Computed values

barium pentatitanate in P21/c, #14
functional: r2SCAN
remark: of the electrons alone, at long wavelengths
refractive index: 2.33
Δn: 0.0707